Calculated properties

At the PET-OMat-S (machine-learned potential) level, B5P2BiSb2 [R3m] shows a second-order elastic constant C44 of 75.76 GPa, a Poisson's ratio (Voigt–Reuss–Hill average) of 0.195, a longitudinal sound velocity v_l (polycrystalline) of 6.161 km s⁻¹, a speed of sound (shear waves, polycrystal) of 3.794 km s⁻¹ and a Debye characteristic temperature from elastic data of 492.8 K.
At the DFT-HSE06 level, PoCl2 [P4/mmm] (started as Pmmm) shows a second-order elastic constant C44 of -20.70 GPa and an energy difference ΔE with respect to the P4/mmm phase of -1.39 meV/atom.
According to MACE-MPA-0 (machine-learned potential), HgMg3STe3 [R3m] has a second-order elastic constant C44 of 12.10 GPa, a Poisson's ratio (Voigt–Reuss–Hill average) of 0.334, a longitudinal sound velocity v_l (polycrystalline) of 3.561 km s⁻¹, a speed of sound (shear waves, polycrystal) of 1.778 km s⁻¹ and a Debye characteristic temperature from elastic data of 186.4 K.
At the SevenNet-l3i5 (machine-learned potential) level, rhombohedral Ti3Ag3Co2 [R-3m, no. 166] shows a second-order elastic constant C44 of 34.98 GPa, a Poisson's ratio (Voigt–Reuss–Hill average) of 0.379, a longitudinal sound velocity v_l (polycrystalline) of 4.994 km s⁻¹, a speed of sound (shear waves, polycrystal) of 2.203 km s⁻¹ and a Debye characteristic temperature from elastic data of 295.8 K.
According to DFT-r2SCAN, Ba2Pt2Pd2As3 [I-4m2] (on the lattice of Ba2Pt2Pd2P3) has a second-order elastic constant C44 of 44.43 GPa, a Poisson's ratio (Voigt–Reuss–Hill average) of 0.358, a longitudinal sound velocity v_l (polycrystalline) of 4.474 km s⁻¹, a speed of sound (shear waves, polycrystal) of 2.103 km s⁻¹ and a Debye characteristic temperature from elastic data of 258.2 K.
According to SevenNet-l3i5 (machine-learned potential), SrRuTeO6 [P312] has a second-order elastic constant C44 of 32.89 GPa, a Poisson's ratio (Voigt–Reuss–Hill average) of 0.330, a longitudinal sound velocity v_l (polycrystalline) of 5.048 km s⁻¹, a speed of sound (shear waves, polycrystal) of 2.545 km s⁻¹ and a Debye characteristic temperature from elastic data of 347.2 K.
According to SevenNet-0 (machine-learned potential), rhombohedral Co3PtCu [R3m, no. 160] has a second-order elastic constant C44 of 36.31 GPa, a Poisson's ratio (Voigt–Reuss–Hill average) of 0.373, a longitudinal sound velocity v_l (polycrystalline) of 4.836 km s⁻¹, a speed of sound (shear waves, polycrystal) of 2.177 km s⁻¹ and a Debye characteristic temperature from elastic data of 316.6 K.
According to PET-OMat-S (machine-learned potential), Zn7STe6 [I-4m2] has a second-order elastic constant C44 of 29.27 GPa, a Poisson's ratio (Voigt–Reuss–Hill average) of 0.291, a longitudinal sound velocity v_l (polycrystalline) of 3.729 km s⁻¹, a speed of sound (shear waves, polycrystal) of 2.026 km s⁻¹ and a Debye characteristic temperature from elastic data of 221.3 K.
According to SevenNet-0 (machine-learned potential), tetragonal WRu2Ni3Al4 [P4mm, no. 99] has a second-order elastic constant C44 of 72.41 GPa, a Poisson's ratio (Voigt–Reuss–Hill average) of 0.392, a longitudinal sound velocity v_l (polycrystalline) of 5.633 km s⁻¹, a speed of sound (shear waves, polycrystal) of 2.373 km s⁻¹ and a Debye characteristic temperature from elastic data of 339.8 K.
At the GFN1-xTB (tight binding) level, trigonal In2Al2NP3 [P3m1, no. 156] (remark: doubtful: the cell is unstable against strain in DFT) shows a second-order elastic constant C44 of 11.51 GPa, a Poisson's ratio (Voigt–Reuss–Hill average) of 0.377, an empirical Vickers hardness estimate of 2.803 GPa, a longitudinal sound velocity v_l (polycrystalline) of 5.018 km s⁻¹, a speed of sound (shear waves, polycrystal) of 2.232 km s⁻¹ and a Debye characteristic temperature from elastic data of 268.6 K.
According to SevenNet-0 (machine-learned potential), Cs2Eu2AsSb [P4mm] (remark: doubtful: it relaxed to a cell whose proportions differ from the given one's by over 8%) has a second-order elastic constant C44 of 6.83 GPa, a Poisson's ratio (Voigt–Reuss–Hill average) of 0.287, a longitudinal sound velocity v_l (polycrystalline) of 2.296 km s⁻¹, a speed of sound (shear waves, polycrystal) of 1.255 km s⁻¹ and a Debye characteristic temperature from elastic data of 118.9 K.
According to SevenNet-l3i5 (machine-learned potential), trigonal Pt2Cu7 [P-31m, no. 162] has a second-order elastic constant C44 of 45.72 GPa, a Poisson's ratio (Voigt–Reuss–Hill average) of 0.375, a longitudinal sound velocity v_l (polycrystalline) of 4.653 km s⁻¹, a speed of sound (shear waves, polycrystal) of 2.080 km s⁻¹ and a Debye characteristic temperature from elastic data of 298.8 K.